DFT results

According to r2SCAN meta-GGA, cubic GaLi3N2 (space group Ia-3, No. 206) has an ε_s of 10.7.
According to r2SCAN meta-GGA, monoclinic Al2CaMg2N4 (space group Cm, No. 8) has an ε_s of 15.0.
At the r²SCAN+U and HSE06 level, tetragonal AlCoGaO4 (space group P4_1, No. 76) shows an ε_s of 9.2.
At the r²SCAN+U and HSE06 level, triclinic Ni9O10Zn (space group P-1, No. 2) shows an ε_s of 12.5.
According to r²SCAN and PBEsol+U, BaMn2As2 (space group I4/mmm) has an ε_s of 22.4.
According to r2SCAN meta-GGA, NASICON-type AgO12P3Ti2 has an ε_s of 15.5.
According to r²SCAN and r²SCAN+rVV10, HgBeTe2 (space group P-4m2) has an ε_s of 15.2.
According to r²SCAN and r²SCAN+rVV10, monoclinic CaO6Te2Zn (space group C2/c, No. 15) has an ε_s of 9.0.
According to r2SCAN meta-GGA, dolomite-type C2MgO6Sr has an ε_s of 8.7.
At the r²SCAN+U and HSE06 level, SrMo2O2(P2O7)2 (space group P21/c) shows an ε_s of 8.6.
According to r²SCAN and r²SCAN+rVV10, tetragonal Cd3Hg2S4Se (space group I-4m2, No. 119) has an ε_s of 13.8.
At the r²SCAN and HSE06 level, hexagonal FeGaS7Tb3 (space group P6_3, No. 173) shows an ε_s of 15.9.
According to r2SCAN meta-GGA, monoclinic F2Ga (space group C2/c, No. 15) has an ε_s of 23.7.
At the r2SCAN meta-GGA level, orthorhombic Nb2O5 (space group P2_12_12_1, No. 19) shows an ε_s of 25.3. In the lab, Nb2O5 (amorphous) shows a static permittivity of 41.4 (ac value).
According to r²SCAN+U and HSE06, monoclinic F5MnNa2 (space group P2_1/c, No. 14) has an ε_s of 6.5.
According to r²SCAN+U and HSE06, MoO(SO4) (space group P-1) has an ε_s of 9.7.
According to r²SCAN and r²SCAN+rVV10, monoclinic O6Sn5 (space group P2_1/c, No. 14) has an ε_s of 11.5.
According to PBEsol+U, zircon-type GdO4V has an ε_s of 12.4.
According to r²SCAN and HSE06, orthorhombic Ba5O10Ru2 (space group C222_1, No. 20) has an ε_s of 20.9.
According to r²SCAN and r²SCAN+rVV10, monoclinic F4GeMg (space group C2, No. 5) has an ε_s of 6.0.
At the r²SCAN and HSE06 level, monoclinic FeS2Tl (space group C2/m, No. 12) shows an ε_s of 23.1.
According to r2SCAN meta-GGA, triclinic O5Se2Sr (space group P-1, No. 2) has an ε_s of 7.8.
At the r2SCAN meta-GGA level, Rb2UO2Cl4·2H2O (space group P-1) shows an ε_s of 5.6.
According to r²SCAN and r²SCAN+rVV10, monoclinic Ag2S2Se2SnSr (space group C2, No. 5) has an ε_s of 14.6.
According to r2SCAN meta-GGA, BaAu2F8 (space group I-4) has an ε_s of 5.9.
At the r2SCAN meta-GGA level, Ho2O2S (space group P-3m1) shows an ε_s of 12.9.
At the r²SCAN and r²SCAN+rVV10 level, monoclinic CuPSe4 (space group C2/c, No. 15) shows an ε_s of 11.4.
According to r²SCAN+U and HSE06, monoclinic FeNiO12V4 (space group C2, No. 5) has an ε_s of 8.8.
According to r²SCAN+U and HSE06, SrV4O10 (space group Cm) has an ε_s of 21.2.
At the r²SCAN and HSE06 level, orthorhombic Gd2O12W3 (space group Pbcn, No. 60) shows an ε_s of 6.3.
According to r²SCAN+U and HSE06, tetragonal GaMoO6Zr (space group P4_2nm, No. 102) has an ε_s of 115.0.
At the r2SCAN meta-GGA level, cubic N12P6TeZn4 (space group I-43m, No. 217) shows an ε_s of 8.4.